Calculated properties

When a T-phase (P4mm) PbTiO₃ (001) layer between two grounded Ir (001) contacts (16 cation planes thick, ending in TiO₂ below and PbO above, fcc Ir strained to fit the film, abrupt single-domain model, polarized toward the top interface, planes counted from the interface that the polarization points away from) is calculated with r2SCAN+rVV10 (remark: not checked against measurements), the density of states at the Fermi level in cation plane 7 is 1.9e-06 per eV per cation, the density of states at the Fermi level in cation plane 8 is 4.9e-07 per eV per cation, the density of states at the Fermi level in cation plane 9 is 2e-06 per eV per cation, the density of states at the Fermi level in cation plane 10 is 2.5e-06 per eV per cation, the density of states at the Fermi level in cation plane 11 is 4.1e-05 per eV per cation and the density of states at the Fermi level in cation plane 12 is 5.3e-05 per eV per cation.
We ran r2SCAN+rVV10 on an orthorhombic (Pca2_1) ZrO₂(001) ferroelectric capacitor with Cr(110) electrodes at zero bias (thickness 8 cation planes, electrode bcc Cr matched to the film lattice, ideal abrupt monodomain model, polarization measured from the cubic fluorite reference, numbering starts at the interface that P points away from) (remark: not checked against measurements) and found that its density of states at the Fermi level in cation plane 7 is 0.012 per eV per cation and its density of states at the Fermi level in cation plane 8 is 0.18 per eV per cation.